Calculated properties

r2SCAN+rVV10 run on unsupported 8-cation-layer (101) slab cleaved from ferroelectric o-ZrO₂ (Pca21), polar axis c, with 3 × (O replaced by NH) on each face per 37 Å² cell (remark: not checked against measurements; includes the effect of the field from its faces' net charge; the bare film is only metastable; it may have no barrier to the lower form; only metastable) finished: energy of reaction of the bare film with NH₃ to release H₂O, per O replaced by NH (exothermic if negative) = 0.968 eV
HISS run on interstitial O near the Si(111)/SiO₂ interface, 0.6 Å into the Si from interface 1, bonded to 2 Si at charge 0, bonded to 2 Si at charge -2 (remark: one site in one model; one charge is only metastable; its rebonding leaves an atom further out short of a bond; its depth differs with its charge; the same calculation in HSE06 missed its lab check) finished: (-1/-2) charge transition level above the Si VBM = 1.53 eV
ωB97X-D3(BJ) run on protonolysis reaction RhF₆ + CH₃CH(CH₃)OH → Rh(CH₃CH(CH₃)O)F₅ + HF in the gas phase (remark: spin-contaminated; a ground state's spin is unsure; a species has a lower, rearranged form) finished: 298 K reaction entropy at 1 bar = -7.4 J/(mol K), zero-point vibrational energy contribution to the heat of reaction = -11.7 kJ mol⁻¹
rev-vdW-DF2 run on solid Nb(C5H15N2Si)2(NtBu)(NMe2) (C5H15N2Si has SMILES CN(C)[N-][Si](C)(C)C), molecular crystal, space group P21/c, 4 formula units per primitive cell, hypothetical packing copied from the Ta analogue (remark: this method missed its lab check on differences between like compounds; this functional's sublimation energies depend on the pseudopotentials) finished: electronic sublimation energy (no vibrational corrections) = 127.4 kJ mol⁻¹, sublimation enthalpy at 298 K from the static energy with a −2RT correction = 122.5 kJ mol⁻¹, cohesive energy of the crystal relative to unrelaxed molecules = 132.2 kJ mol⁻¹, ΔE_intra (crystal conformation → relaxed gas-phase conformation) = -4.8 kJ mol⁻¹
r2SCAN+rVV10 on rescaled r2SCAN geometries run on RhSi (rhodium silicide) in Pnma, no. 62, Pᵢ center, P takes a site of Si and pushes that atom out, under 1 bar each of PH3 and H2, if no compound forms (remark: not checked against measurements; the lowest interstitial has a host atom off its site, which may take a high barrier to reach; in the undisturbed crystal it would dissolve less, bind to vacancies more strongly and perhaps move faster) finished: base-10 logarithm of the solid solubility of phosphorus at 100 °C in atoms per matrix atom = -30.2, base-10 logarithm of the solid solubility of phosphorus at 400 °C in atoms per matrix atom = -16.3, base-10 logarithm of the solid solubility of phosphorus at 800 °C in atoms per matrix atom = -9.7
r²SCAN run on amorphous In-Ga-Zn-O (In:Ga:Zn = 1:1:2), Zn atom (neighbours O at 1.94, 1.99 and 2.04 Å; H at 1.64 Å; nearest metal Zn at 2.70 Å; 1.64 Å from the defect) at an O vacancy with one H 2.1 Å away (charge -1; as H on metal; the missing O was bonded to 2 Ga and 1 Zn; the metals nearest to the vacant site are Ga at 1.4 Å, Ga at 1.4 Å, Zn at 2.1 Å, In at 3.1 Å and Zn at 3.1 Å) (remark: not checked against measurements; a learned potential made the glass; metals trap two of the electrons, and in HSE06 such forms are almost never as stable as charge +1; without the cell's charged background, about 0.2 eV higher per unit of positive charge; with the core hole its sign may differ) finished: initial-state Zn 1s core-level shift (CLS) from the mean Zn binding energy in the defect-free film = 0.37 eV, Zn 1s binding energy shift without final-state effects, relative to the same atom in the absence of the defect = 0.47 eV
G₀W₀@r2SCAN + r2SCAN relaxation energies run on rutile MgF2 in P42/mnm, interstitial Pt (remark: a lower state may be missing; spin-orbit coupling matters here, and is left out; less sure for a partly filled d or f shell; an unsure finite-size correction; the carriers may be the host's own; a charge may not be stable; the host's gap may be too narrow; not converged with the cell's size; not checked against measurements) finished: (3+/4+) level relative to the valence band maximum = 2.45 eV
PBE0-D3(BJ)/SMD//B3LYP-D4 run on aqueous-phase Si-N cleavage by HF + H₃PO₄ in Si(NHSiH₃)₂(NH₂)-NH₂ (SiN cluster model), 3 further explicit waters, etchant at 1 mol/L, its parts already together, associative path (remark: this method missed its lab check; ωB97M-V's Si-N barriers are far below those from measured etch rates) finished: largest free energy barrier at 25 °C measured from the reactants or any preceding minimum = 43.2 kJ mol⁻¹, log10(k_Eyring/s⁻¹) per bond at 25 °C with 1 mol/L pre-associated etchant = 5.2
r2SCAN+rVV10 run on clean Cu(100), O atom (in CO; bonded to C) of reacted W(CO)6 (split into C5O5W (on Cu) and CO (on Cu)), coverage 0.99 per nm² (remark: other products may be lower) finished: O–C bond length = 1.19 Å, height above the topmost non-hydrogen atom of the adsorbate-free surface = 2.4 Å
r2SCAN on r2SCAN+rVV10 geometries run on SiO₂(101) (α-cristobalite, single SiOH: 4.9 nm⁻²), N atom (in C8H24N4O3Ta; bonded to 2 C and Ta; accepting an H bond from O; N-C 1.46 Å, N-Ta 1.99 Å) of the adsorbed product of the step O-Ta(NMe2)4* + O3 → O-Ta(NMe2)3(NMeCH2-OOOH)* (earlier: Ta(NMe2)5 binds at O-H and loses NMe2 as HNMe2), coverage 0.61 per nm² (remark: the product may have lower forms) finished: net Bader charge of the nitrogen atom in the ground state = -1.28 e, Bader charge of N with the core hole (hole charge included) = -1.19 e, gain in QTAIM electron population of the adsorbate due to the core hole (exaggerates the charge transfer) = 0.13
HSE run on N on O's site with added H near the interface of amorphous Al2O3 on β-Ga2O3(-201), 3.3 Å into the β-Ga2O3 from interface 1 (remark: one site in one model; not checked against measurements) finished: H binding energy at fixed charge state q = +2 (free-atom reference, positive = bound) = 3.56 eV, H binding energy at fixed charge state q = 0 (free-atom reference, positive = bound) = 4.52 eV, binding energy (positive if bound) relative to a free H atom (Fermi level at mid-gap of β-Ga2O3) = 4.52 eV, binding energy (positive if bound) relative to a free H atom (Fermi level at the CBM of β-Ga2O3) = 3.11 eV
r2SCAN+rVV10 run on a-Al₂SiO₅, reaction Si-O + HCl → Si-Cl + H-O of one molecule with one Si-O bond, at one 1.63 Å bond picked as typical, with the attacked Si bonded to 4 O, and the leaving O to 2 Si at an angle of 137° to the bond (remark: barely checked against measurements; a learned potential made the glass; other bonds change too; probably about 0.2 eV too low, to judge by coupled cluster on molecules; the search is unsure in glasses with a metal; includes a lasting rearrangement of the glass) finished: ETS (vs. free gas + empty glass) = 1.77 eV
RPBE//r2SCAN+rVV10 run on initially bare Ge(100), with buckled dimers (p(2×2)), after adsorbing 7.8 Cl per nm², reaction 1/2 Cl2(g) → Cl(surface), 1.28 nm² cell (remark: r2SCAN+rVV10 missed its lab check on metals; a rebuilt layer, which a real surface needn't reach) finished: integral reaction energy at this coverage, averaged from zero coverage = -1.50 eV, ΔEr averaged over the coverage interval starting at 6.2 nm⁻² and ending at this coverage = -0.56 eV
r²SCAN run on C at a symmetric tilt GB (Σ11, GB plane (332), rotation axis [11̄0]) in W (bcc), interstitial, 4.25 solute atoms per nm² finished: min. C-W interatomic distance, d_min = 2.10 Å, Q_Bader of solute C = -1.68 e, normal expansion relative to the clean grain boundary = 0.17 Å
r²SCAN run on Si (silicon), Bi_Si–Fᵢ pair, net spin 0 μB at charge +2 and 1 μB at charge +1 (remark: one charge is never the lowest (negative U); the pair isn't bound at some charges; this method missed its lab check) finished: (+/2+) level relative to the valence band maximum = 0.47 eV, (+/2+) level's depth below the conduction band minimum = 0.30 eV
GGA-PBEsol run on Sb_n cluster (n = 3) adsorbed on a 1T-phase HfS₂ monolayer, lowest form found, unreacted with the surface (remark: the same calculation in r2SCAN+rVV10 missed its lab check) finished: energy released per atom when isolated adatoms aggregate into the cluster (positive if exothermic) = 1.43 eV, E_detach (one atom to an isolated adatom) = 2.54 eV, cluster binding energy per atom with respect to atoms in vacuum (> 0 if bound) = 2.44 eV